Simulation summary

We ran DFT-r2SCAN on the (001) surface plane of Bi2NdO4Cl [P4/mmm, No. 123] (terminated by a half layer of Cl over Bi, from the bulk band edges) (remark: 4f levels left out) and found that its E_vac − E_CBM is 5.3 eV.

We ran DFT-HSE06 on the (10-11) surface plane of MgGeO3 ilmenite (terminated by O over Ge, from the bulk band edges) and found that its E_vac − E_CBM is 3.7 eV.

We ran DFT-r2SCAN on the (001) surface plane of SbO5S [P-1, No. 2] (terminated by a half layer of Sb over O, from the bulk band edges) and found that its E_vac − E_CBM is 4.5 eV.

We ran DFT-HSE06 on the (112) surface plane of Sc2Ba3O5S [P4/mmm, No. 123] (terminated by Sc over Ba, from the bulk band edges) and found that its E_vac − E_CBM is -0.6 eV.

When the (110) surface of BaMgF4 [Cmc21] (ending in F over Mg, from the bulk band edges) is calculated with DFT-HSE06, the E_vac − E_CBM is 0.3 eV.

We ran DFT-HSE06 on the (100) surface plane of La3SbO3 [C2/m, No. 12] (terminated by O over La2Sb, from the bulk band edges) and found that its E_vac − E_CBM is 1.4 eV.

We ran r²SCAN+rVV10 on the (110) surface plane of C24H22Na2O12P4 [P-1, No. 2] (terminated by H (out of H3C2PO) over 2 O, HO, a half layer of H, a half layer of H, HC, P, H2C2PO (out of H3C2PO) and C, from the bulk band edges) and found that its E_vac − E_CBM is 3.9 eV.

When the (010) surface plane of MgCaGe2O6 [C2/c, No. 15] (terminated by MgO2 over CaO2, from the bulk band edges) is calculated with DFT-r2SCAN, the E_vac − E_CBM is 3.2 eV.